Task: estimate the vdW-DF-C09 result for an In_Mg center in monoclinic ordered Mg0.5Zn0.5Cl2 in C2/m (biaxial strain: +1.6%, strain plane: (100) ({0001} in the hexagonal basis), doping level: 1 in 6).
Answer: net spin magnetization integrated over the cell 1 Bohr magnetons and highest spin magnetic moment among all atomic sites 0.443 Bohr magnetons

Task: estimate the r²SCAN result for a V_Ge[0] center in rutile germanium dioxide in P42/mnm (supercell size: 48 atoms).
Answer: net spin magnetization integrated over the cell 4 Bohr magnetons and highest spin magnetic moment among all atomic sites 0.451 Bohr magnetons

Q: What does PBE give for a neutral Cl vacancy in CsRbFCl in P4mm (32-atom cell)?
A: The net spin magnetization integrated over the cell is 1 Bohr magnetons and the highest spin magnetic moment among all atomic sites is 0.015 Bohr magnetons.

Task: estimate the PBE result for La substituting for Sr in SrZnNF in P4/nmm (25% La) (remark: doubtful).
Answer: net spin magnetization integrated over the cell 0.200 Bohr magnetons and highest spin magnetic moment among all atomic sites 0.107 Bohr magnetons

Q: What does PBEsol give for a F_O center (next to 1 Nb and 2 V) in orthorhombic NbVO4 in Imm2 (doped with 12.5% fluorine)?
A: The net spin magnetization integrated over the cell is 4.839 Bohr magnetons and the highest spin magnetic moment among all atomic sites is 1.847 Bohr magnetons.

Task: estimate the r²SCAN result for a H_i[0] center in rutile (titanium dioxide) (supercell size: 24 atoms) (remark: doubtful).
Answer: net spin magnetization integrated over the cell 0.387 Bohr magnetons and highest spin magnetic moment among all atomic sites 0.067 Bohr magnetons

Task: estimate the PBE result for a V_Ga[0] center in GaN (gallium nitride) (biaxially strained by +4.5% in the (0001) plane, cell of 36 atoms).
Answer: net spin magnetization integrated over the cell 3.001 Bohr magnetons and highest spin magnetic moment among all atomic sites 0.457 Bohr magnetons

Task: estimate the r²SCAN result for Cu substituting for Ni in CsNiCl3 in P63/mmc (25% Cu).
Answer: net spin magnetization integrated over the cell 7.002 Bohr magnetons and highest spin magnetic moment among all atomic sites 1.579 Bohr magnetons